## K₂NiCl₄ (P4/mmm)
DFT-PBEsol results
remark: doubtful
static k value: 4.9

## HgMoO₄ (mercuric molybdate) (C2/c), under biaxial strain of +1.2% in the (100) plane
DFT-r2SCAN results
static k value: 11.3

## YInSc₂Ga₂N₆ (Cm), lattice fixed to that of YInSc₂Al₂N₆
DFT-PBEsol results
static k value: 50.2

## SrMg₂H₆ (P4/mmm), pressurized to 4 GPa
N12 results
static k value: 8.4

## Li₆PO₅Br (F-43m), lattice fixed to that of Li₆PO₅Cl
r2SCAN+D4 results
static k value: 8.8

## KInC2O6 (R-3)
DFT-r2SCAN results
static k value: 6.9

## RbAcTe₂ (P6₃/mmc)
r2SCAN+D4 results
static k value: 10.6

## TiFeTe (F-43m)
DFT-r2SCAN results
static k value: 35.4